At the AM05 level, AgAl₄ [R3̄m, rhombohedral] shows a density of states within about 0.2 eV of the Fermi energy of 0.316 states/eV per atom.

According to HSE06 hybrid DFT, cubic Laves phase Cr₂Nb (+1.6% axial strain along [001] at fixed cross-section) has a density of states within about 0.2 eV of the Fermi energy of 0.578 states/eV per atom, an E_strain of 3.171 meV atom⁻¹ and an applied uniaxial stress (σ > 0 for tension) of 4.574 GPa.

At the r2SCAN meta-GGA level, Al₂N₄SnZn [I4̄, tetragonal] shows an εs of 10.

According to HSE12, BaCl₄Sr [R3̄m, rhombohedral] has an effective mass of electrons of 0.39 m0.